As measured, C (P63/mmc) has a highest zone-centre phonon of 1588 cm⁻¹ (graphite, E2u intralayer mode, IR active, infrared reflectance).
Q: What does LDA give for graphite (C) (P6_3/mmc, #194) (remark: without LO-TO splitting)?
A: The top optical phonon is 1612 cm⁻¹.